Calculated properties

Au$_{3}$In$_{2}$Bi$_{2}$(001) slab (No. 12), 17.2 Å film
functional: HSE06 hybrid DFT
work function: 4.0 eV

ordered Cd$_{0.8}$Zn$_{0.2}$Se$_{0.4}$S$_{0.4}$Te$_{0.2}$ (No. 5)
functional: Stillinger-Weber (force field)
transverse sound velocity v$_{t}$ of the polycrystalline aggregate: 2.387 km/s
Debye temperature from elastic constants: 265.2 K